ScPt7 (space group Fm-3m) by r2SCAN → E_f -0.56 eV/atom
InAl2N3 (space group P3m1), uniaxial strain ε = +3% along [0001] by r2SCAN → volume per atom 12.3 Å³/atom
Cu3GeN (space group Pm-3m) by PET-MAD-S 1.6 (machine-learned potential) → bulk modulus B_0 126 GPa
ordered HfSn0.5Ge0.5O4 (space group C222) by r2SCAN → average distance from Ge to its 6 nearest neighbors 1.924 Å
La2OCl (space group R-3m) by r2SCAN → volume per atom 21.1 Å³/atom
rock-salt HfC (space group Fm-3m), uniaxial strain ε = +1.5% along [110] by PET-OMat-S (machine-learned potential) → volume per atom 12.6 Å³/atom
ordered TaTe1.5Se0.5 (space group P-3m1) by HSEsol → electronic density of states near the Fermi level (within about 0.4 eV) 0.448 states/eV per atom
ZrNbGe (space group P4/nmm) by r2SCAN → volume per atom 18.7 Å³/atom
K3MgCuBiO6 (space group C2) by r2SCAN → magnetic moment per atom 0.08 μ_B/atom
Be3Hg5S6Se2 (space group P3m1) by r2SCAN → a-axis length 3.896 Å, c lattice constant 26.87 Å, density 6.488 g/cm3, average nearest-neighbour interatomic distance 2.335 Å
reidite (ZrSiO4) (space group I41/a) by HSE06+BSE → lowest direct exciton binding energy 0.785 eV, lowest optically allowed excitonic transition energy 5.255 eV, BSE refractive index at 589 nm 2.121 [observed: ZrSiO4 (zircon, I41/amd): refractive index = 1.95 (average)]
Ag2PbS2Te (space group Imm2) by PET-OMat-S (machine-learned potential) (remark: without LO-TO splitting) → highest-frequency Γ mode without LO–TO splitting 260 cm^-1
AgIn2SbTe2 (space group I-4m2) by CAM-B3LYP → volume per atom 34.7 Å³/atom
NbCoSi (space group P4/nmm) by PBEsol → ρλ figure of merit for basal-plane transport 19.99 10⁻¹⁶ Ω m², out-of-plane (c-axis) ρλ product 25.84 10⁻¹⁶ Ω m², Poisson's ratio (Hill) 0.266, longitudinal wave velocity of the polycrystalline aggregate 7.259 km s⁻¹, transverse sound velocity v_t of the polycrystalline aggregate 4.096 km s⁻¹, elastic Debye temperature θ_D 574.0 K
4H-ZnS (space group P63mc), -0.5% uniaxial strain along [0001] by PBEsol → calculated min. direct gap 2.153 eV [observed: unstrained ZnS (4H, P63mc): band gap = 3.85 eV]
TiCd2 (space group P4/nmm), same cell size and shape as TiAg2 by r2SCAN → out-of-plane (c-axis) ρλ product 12.98 10⁻¹⁶ Ω m²
ordered Ba0.5Sr1.5Zn0.5Cd0.5 (space group Amm2) by r2SCAN → density 3.938 g/cm3, average nearest-neighbour interatomic distance 3.449 Å, a-axis length 5.764 Å, unit-cell parameter b 5.757 Å, c lattice constant 14.69 Å, average distance from Ba to its 9 nearest neighbors 3.808 Å
TlInSeBr6 (space group I-4) by r2SCAN (remark: without LO-TO splitting) → highest-frequency Γ mode without LO–TO splitting 208 cm^-1
WHfMoO6 (space group P1) by HSE06 (remark: not the ground state) → magnetic moment per atom 0.22 μ_B/atom
BiGaO3 (space group Cm), at 12 GPa by SevenNet-0+D3(BJ) (machine-learned potential) → volume per atom 11.7 Å³/atom
ZrAgAl (space group P-6m2), uniaxial strain ε = +1.5% along [0001] by MACE-MPA-0 (machine-learned potential) → volume per atom 19.0 Å³/atom
Rb2Mg2AsBi (space group P4mm) by PBEsol → density 4.415 g/cm3, average nearest-neighbour interatomic distance 3.090 Å, a-axis length 4.756 Å, c lattice constant 8.370 Å, average nearest-neighbor distance at the 13-coordinate Rb site 3.861 Å
Cs2KLaI6 (space group Fm-3m) by PBEsol (remark: doubtful) → hole effective mass (harmonic mean over directions) 1.302 m_e
ordered Sc0.4In0.4Al0.2N (space group R3m) by PBEsol → E_f -0.94 eV/atom
Sc2InN3 (space group I4/mmm), at a pressure of 5 GPa by revPBE0 → calculated min. direct gap 2.377 eV
ScGaO3 (space group P6_3/mmc) by PBEsol → frequency of the lowest Γ-point optical mode (negative values denote imaginary frequencies) 110.7 cm^-1
Ir5Ni (space group P4/mmm), +1% (110) biaxial strain by PBEsol (remark: without LO-TO splitting) → highest-frequency Γ mode without LO–TO splitting 242 cm^-1
Ir2CoNi (space group C2/m), uniaxial strain ε = +1.5% along [100] by r2SCAN → magnetic moment per atom 0.96 μ_B/atom
AlBP2 (space group P3m1), at a pressure of 6 GPa by r2SCAN → volume change -4.884 %
Al3InSb2Bi2 (space group Fmm2) by r2SCAN → density 5.537 g/cm3, average nearest-neighbour interatomic distance 2.720 Å, a-axis length 8.981 Å, unit-cell parameter b 9.001 Å, c lattice constant 12.72 Å, average distance from In to its 4 nearest neighbors 2.862 Å
CrNi (space group P4/mmm) by SOGGA11 (remark: without LO-TO splitting) → highest-frequency Γ mode without LO–TO splitting 264 cm^-1
LiCd2AlSe4 (space group I-4), at 4 GPa by HLE16 → ⟨ε_∞⟩ 4.605, n_∞ (orientational average) 2.146, Δn (n_e − n_o) -0.031